{"compound": "Mg4Sc3Ag", "space_group": "#123", "system": "(110) surface, 7.4 Å thick film", "method": "DFT (r2SCAN)", "mean distance to the nearest neighbour [Å]": 2.965, "distance between the film's outermost nuclei [Å]": 5.064, "shortest distance between two atoms [Å]": 2.791}
{"compound": "manganese tungsten oxide", "space_group": "#63", "system": "neutral interstitial Mn, pure-element reservoirs, 36-atom supercell", "method": "hybrid DFT (HSE06)", "remark": "not the ground state; doubtful: two programs disagree under PBEsol", "defect formation energy [eV]": 2.31}
{"compound": "TbIr2B2", "space_group": "#70", "system": "(100) surface, 4.4 Å thick film", "method": "DFT (r2SCAN)", "density of states within about 0.2 eV of the Fermi level [states/eV per atom]": 0.389, "spin polarisation near the Fermi level [%]": -26.67, "largest spin moment on one atom [μB]": 6.002}
{"compound": "RuCoCu2", "space_group": "P4/mmm", "system": "(110) surface, 8.8 Å film", "method": "DFT (LDA)", "remark": "doubtful: it includes the strain energy of another functional's geometry", "surface energy [J/m2]": 2.53}
{"compound": "InMnVF6", "space_group": "#149", "system": "(11-20) surface, 11.0 Å thick film", "method": "r2SCAN+rVV10", "largest spin moment on one atom [μB]": 4.409}
{"compound": "Cd4HgS4Te", "space_group": "#8", "system": "(010) surface, 8.4 Å thick film", "method": "r2SCAN+rVV10", "computed band gap [eV]": 1.73}
{"compound": "Ti2Nb", "space_group": "I4/mmm", "system": "(001) surface, 4.4 Å film", "method": "r2SCAN+SOC", "work function [eV]": 3.26}
{"compound": "Cs3Rb2CuSb2", "space_group": "#166", "system": "(10-10) surface, 9.0 Å thick film", "method": "DFT-PBEsol", "work function [eV]": 1.72}
{"compound": "MgSnGe2O6", "space_group": "C2/c", "method": "hybrid DFT (HSE06)", "volume [Å³/atom]": 14.6}
{"compound": "VMnIr2", "space_group": "#123", "method": "DFT-PBEsol", "remark": "doubtful", "density of states within about 0.4 eV of the Fermi level [states/eV per atom]": 0.838, "spin polarisation near the Fermi level [%]": -25.37, "largest spin moment on one atom [μB]": 2.077}
{"compound": "Hf2VS6", "space_group": "R-3", "system": "sheet, 2 layers", "method": "HSE06+D3(BJ)", "remark": "doubtful", "computed band gap [eV]": 0.71}
{"compound": "fluorite-type PtSn2", "space_group": "Fm-3m", "system": "Ag substituting for Sn, 1 in 16", "method": "DFT (r2SCAN)", "lattice constant a [Å]": 6.452, "mean distance from the doped site to its 4 nearest neighbours [Å]": 2.879, "change in volume per atom [%]": -1.517}
{"compound": "PdAu8", "space_group": "#139", "system": "(110) surface, 18.2 Å thick film", "method": "SOGGA", "remark": "doubtful: it includes the strain energy of another functional's geometry", "surface energy [J/m2]": 1.36}
{"compound": "theta-CuGa2", "space_group": "P4/mmm", "system": "Ni substituting for Cu, 1 in 8", "method": "WC", "remark": "doubtful: it includes the strain energy of another functional's geometry", "substitution energy [eV]": -0.72}
{"compound": "RhGaSb", "space_group": "F-43m", "system": "Bi substituting for Sb, 1 in 8", "method": "DFT (r2SCAN)", "density of states within about 0.4 eV of the Fermi level [states/eV per atom]": 0.378}
{"compound": "Rb2CuCl2Br2", "space_group": "#14", "system": "Ga replacing Cu, 1 out of 4", "method": "DFT-PBEsol", "substitution energy [eV]": -2.42}
{"compound": "Pd14InSb", "space_group": "#123", "method": "BEEF-vdW", "density of states within about 0.4 eV of the Fermi level [states/eV per atom]": 1.102}
{"compound": "Mg2Pb5S7", "space_group": "C2/m", "system": "neutral S vacancy (site 3 of 4), 42-atom cell, from the pure elements", "method": "DFT-PBEsol", "defect formation energy [eV]": 1.89}
{"compound": "Tl2Cu2SnSe4", "space_group": "Fmm2", "system": "(110) surface, 4.0 Å film", "method": "DFT (LDA)", "remark": "doubtful: it includes the strain energy of another functional's geometry", "surface energy [J/m2]": 0.34}
{"compound": "Cs4H3Br", "space_group": "Pmmm", "method": "DFT (r2SCAN)", "lattice constant a [Å]": 4.677, "lattice constant b [Å]": 6.866, "lattice constant c [Å]": 9.518}
{"compound": "LaZnIn", "space_group": "#186", "system": "Cd replacing Zn, 1 out of 8", "method": "hybrid DFT (HSE06)", "substitution energy [eV]": -0.01}
{"compound": "Nb6Mo5Pt", "space_group": "C2/m", "method": "DFT-PBEsol", "density of states within about 0.4 eV of the Fermi level [states/eV per atom]": 0.601}
{"compound": "Ti3Co4Cu", "space_group": "#166", "system": "neutral Cu-on-Ti antisite defect (8-fold site), 32 atoms per supercell", "method": "DFT (r2SCAN)", "mean outward shift of the defect site's first shell of neighbours [Å]": 0.051, "largest shift of a host atom [Å]": 0.090}
{"compound": "A-site-ordered perovskite YMn3Al4O12", "method": "DFT (r2SCAN)", "remark": "not the ground state", "volume [Å³/atom]": 9.2}